α-cristobalite SiO2(101) with OSiMe3 and OH coverages of 2.4 and 2.4 nm⁻², surface C atom (bonded to 3 H, and to Si of the adsorbate; 0.8 Å below the adsorbate-free surface's top heavy atom) beside reacted SiF4 (split into CH3F3Si (with CH3 from the slab, with no bond to the surface) and F (on Si)), surface concentration Γ = 0.61 nm⁻² by PBEsol ΔSCF on r2SCAN+rVV10 geometries (remark: its lab check passed, but had no case like this; one of several forms of this termination; other products may be lower) -> core-level C 1s binding energy (from the vacuum level of the adsorbate-free surface, calibrated to one measured line) 289.57 eV
bare Ru(0001), C atom (bonded to 3 H and N; one of 3 alike) of intact adsorbed NMe3, coverage 0.99 per nm² by RPBE ΔSCF on r2SCAN+rVV10 geometries (remark: its lab check passed, but had no case like this) -> core-level C 1s binding energy (from the Fermi level, calibrated to one measured line) 285.49 eV
p(2×1)-O/Mo(110) (0.5 ML, threefold hollow), C atom (bonded to O, and to 2 Mo of the surface) of intact adsorbed CO, surface concentration Γ = 0.89 nm⁻² by RPBE ΔSCF on r2SCAN+rVV10 geometries -> core-level C 1s binding energy (from the Fermi level, calibrated to one measured line) 285.13 eV
hydroxylated m-HfO2(-111) slab with 2.3 singly coordinated and 2.3 bridge-bonded OH groups per nm² of surface, C atom (in C12H15HfO; bonded to 3 C and Hf; one of 2 alike) of the adsorbed product of the step O-Hf(MeCp)2(OMe)* + H2O → O-Hf(MeCp)2(OH)* + MeOH (earlier: Hf(MeCp)2Me(OMe) binds at O-H and loses Me as CH4), surface concentration Γ = 0.76 nm⁻² by PBEsol ΔSCF on r2SCAN+rVV10 geometries (remark: its lab check passed, but had no case like this; the product may have lower forms) -> core-level C 1s binding energy (from the vacuum level of the adsorbate-free surface, calibrated to one measured line) 289.95 eV